Simulation summary

crystal; space group; case; theory; remark; length of the most stretched Ga–O bond at 12% compressive strain [Å]; length of the most stretched Ga–O bond at 14% compressive strain [Å]; length of the most stretched Ga–O bond at 16% compressive strain [Å]; length of the most stretched Ga–O bond at 18% compressive strain [Å]; length of the most stretched Ga–O bond at 20% compressive strain [Å]; length of the most stretched Ga–O bond at 22% compressive strain [Å]
Ga2O3; C2/m; β-gallia-type structure, axes b < c < a, β = 104°, in compression along [010], other stresses relaxed; r2SCAN meta-GGA; past the first instability in r2SCAN; 2.152; 2.170; 2.201; 2.231; 2.265; 2.285